CdCu₄Sc (space group #216) | r2SCAN meta-GGA | formation energy from the elements -0.24 eV per atom